We ran MS-B86bl on TaNbN2 [P-3m1] (+0.75% (11-20) biaxial strain) (remark: doubtful) and found that its ⟨vF⟩ is 4.535 10⁵ m/s.
We ran r²SCAN on HfFeZn4 [F-43m] and found that its volume is 14 Å³ per atom.
When VFeCoRh [Pmmm] is calculated with PBEsol+DMFT, the maximum PM-phase persistent d-shell moment is 0.942 Bohr magnetons, the largest unscreened (instantaneous) d-shell local moment is 2.015 Bohr magnetons and the QP mass enhancement is 1.944.
When perfluoronaphthalene (C10F8) (under an applied pressure of 1.5 GPa) is calculated with r2SCAN+D3(BJ) (remark: without LO-TO splitting), the top zone-centre optical mode is 1695 cm-1.
When LaIrPb2 [Cmcm] is calculated with GGA-PBEsol, the lowest zone-center optical phonon frequency (negative if imaginary) is -43.89 cm-1.
We ran r²SCAN on CaNiF6 [R-3] and found that its volume is 13 Å³ per atom.
We ran r²SCAN on Nb3WAl2C2 [P3m1] and found that its density of states within about 0.2 eV of the Fermi energy is 0.349 states/eV per atom, its Hill-averaged shear modulus GH is 124.6 GPa, its VRH Young's modulus is 308.0 GPa, its c11 is 340.0 GPa, its c12 is 95.86 GPa and its c13 is 140.2 GPa.
We ran r²SCAN on Mg2AuAlTe4 [I-42m] (on the lattice of Mg2AgAlTe4) and found that its c33 is 55.20 GPa, its c44 is 21.44 GPa, its Poisson's ratio (Voigt–Reuss–Hill average) is 0.330, its longitudinal sound velocity vl (polycrystalline) is 3.572 km/s, its polycrystalline shear wave velocity is 1.800 km/s and its elastic Debye temperature θD is 188.9 K.
We ran GGA-PBEsol on Sr2Co4CuSb3 [P-4m2] and found that its density of states within about 0.2 eV of the Fermi energy is 0.963 states/eV per atom, its spin polarization ratio near the Fermi energy is 19.57 % and its maximum atom-resolved spin moment is 0.622 Bohr magnetons.
We ran HSE on Sn3Pb3C4Ge2 [Pmm2] (-1% uniaxial strain along [100]) and found that its density of states within about 0.4 eV of the Fermi energy is 0.097 states/eV per atom.
We ran PET-MAD-S 1.6 (machine-learned potential) on LuGa2 [P6/mmm] (remark: doubtful: it relaxed to a cell whose proportions differ from the given one's by over 8%) and found that its formation energy from the elements is -0.6 eV per atom.
We ran HSE on InGa2Se4 [P-42m] (-1.2% biaxial strain in the (100) plane) and found that its theoretical energy gap is 0.0 eV.
When SnTeS4 [P2/m] is calculated with DD-PBE0, the theoretical minimum direct band gap is 1.611 eV.
We ran GGA-PBEsol on LiRhSe2 [P-3m1] and found that its lowest zone-center optical phonon frequency (negative if imaginary) is 182.3 cm-1.
When CSe2 [Pbcn] is calculated with DD-r2SCANH, the theoretical energy gap is 4.2 eV.
We ran r²SCAN on BaCuSO [Pmmm] (-1.5% uniaxial strain along [001]) and found that its largest S–ligand distance in the first coordination shell is 2.193 Å.